- bare MgO(100) slab, one impact of a neutral 50 eV Ar atom, incident along the normal, aimed at a point 0.1 Å from the highest atom, which is O, on a line that passes 0.09 Å from O at the top and 0.10 Å from Mg 2.1 Å below the top, slab at 0 K, at the moment of the greatest force on the projectile: r2SCAN+rVV10 on r2SCAN geometries (remark: not checked against measurements; one trajectory, not a mean) potential energy V (zero for the slab at rest with the projectile far away) 17.60 eV
- (100)-oriented Si slab with a 2×1 reconstruction and every dimer atom singly terminated by Cl, one impact of a neutral 25 eV H atom, incident along the normal, aimed at a point 0.1 Å from the highest Si atom, on a line that passes 0.75 Å from Cl 1.9 Å above the top and 0.10 Å from Si at the top, slab at 0 K, at the moment of the greatest force on the projectile: PBEsol on r2SCAN geometries (remark: not checked against measurements; one trajectory, not a mean) potential energy V (zero for the slab at rest with the projectile far away) 14.25 eV
- a-SiO2 with F (reconstructed), one impact of a neutral 25 eV H atom, incident along the normal, on a line that passes 0.56 Å from F 1.4 Å below the top and 0.92 Å from Si 2.3 Å below the top, slab at 0 K, at the moment of the greatest force on the projectile: r2SCAN+rVV10 on r2SCAN geometries (remark: not checked against measurements; one trajectory, not a mean; a learned potential made the glass) potential energy V (zero for the slab at rest with the projectile far away) 20.16 eV
- fluorinated m-HfO2(-111) (18.3 F/nm²), one impact of a neutral 75 eV Ar atom, incident along the normal, aimed at a point 0.1 Å from the middle of the widest gap between the top atoms, on a line that passes 1.73 Å from F 1.0 Å above the top and 1.85 Å from F 0.3 Å above the top, slab at 0 K, at the moment of the greatest force on the projectile: HSE06 on r2SCAN geometries (remark: not checked against measurements; one trajectory, not a mean) potential energy V (zero for the slab at rest with the projectile far away) 54.27 eV
- rearranged form of amorphous Si3N4 with F and NH, one impact of a neutral 50 eV Ar atom, incident along the normal, aimed at a point 0.1 Å from the middle of the widest gap between the top atoms, on a line that passes 0.24 Å from H 1.7 Å below the top and 0.37 Å from N 2.5 Å below the top, slab at 0 K, at the moment of the greatest force on the projectile: DFT (r2SCAN) (remark: not checked against measurements; one trajectory, not a mean; a learned potential made the glass) potential energy V (zero for the slab at rest with the projectile far away) 12.56 eV
- bare Ru(0001) surface, one impact of a neutral 50 eV Ar atom, incident along the normal, on a line that passes 1.49 Å from Ru at the top and 1.54 Å from Ru at the top, slab at 0 K, at the moment of the greatest force on the projectile: RPBE on r2SCAN geometries (remark: not checked against measurements; one trajectory, not a mean) potential energy V (zero for the slab at rest with the projectile far away) 22.39 eV
- bare Mo(110) surface, one impact of a neutral 25 eV Kr atom, incident along the normal, aimed at a point 0.1 Å from the highest Mo atom, on a line that passes 0.10 Å from Mo at the top and 1.47 Å from Mo 2.1 Å below the top, slab at 0 K, at the moment of the greatest force on the projectile: r2SCAN+rVV10 on r2SCAN geometries (remark: not checked against measurements; one trajectory, not a mean) potential energy V (zero for the slab at rest with the projectile far away) 14.60 eV